First-principles data

chromium tungsten molybdenum carbide (Cr3WMo2C6) (P3m1, #156), manganese substituting for chromium (MnCr) (site 2 of 3), Mn doping level: 8.33% | r2SCAN | unit cell dimension a 2.826 Å | c 16.21 Å | average bond length at the dopant site (6 nearest neighbors) 2.054 Å | lattice volume change on a per-atom basis -0.168 %
La6PSb5 (C2/m, #12) | r2SCAN | unit cell dimension a 7.944 Å | cell parameter along the b axis 13.75 Å | c 7.936 Å | ρ 5.988 g/cm³ | mean nearest-neighbor separation 3.176 Å | angle β between the conventional lattice vectors a and c 109.5 deg
Pd6TeS (Amm2) | PBEsol | unit cell dimension a 5.753 Å | cell parameter along the b axis 7.953 Å | c 5.632 Å | ρ 10.29 g/cm³ | mean nearest-neighbor separation 2.395 Å | average distance between Te and its 6 nearest neighbours 2.527 Å
tantalum molybdenum rhenium selenide (TaMo2ReSe8) (Pmm2, #25) | r2SCAN+D3(BJ) | unit cell dimension a 3.363 Å | cell parameter along the b axis 12.66 Å | c 5.784 Å | ρ 8.029 g/cm³ | mean nearest-neighbor separation 2.525 Å | average distance between Mo and its 6 nearest neighbours 2.537 Å